Calculated properties

* free-standing 2H-MoTe<sub>2</sub> monolayer with P at the Te site: HSE06 (remark: such values missed their lab check) acceptor ionization energy (0/−) 0.67 eV, (0/−) CTL below the CBM 0.90 eV, (0/-1) transition level referenced to vacuum -4.54 eV